First-principles data

According to vdW-DF-C09, C24H12Cl6 in P-1, No. 2 (remark: doubtful) has a hole mass (harmonic mean over directions) of 3.783 m_e.

At the revTPSS level, MgCd2Hg2S5 in R3m, No. 160 (pressurized to 8 GPa) shows a hole mass (harmonic mean over directions) of 0.273 m_e.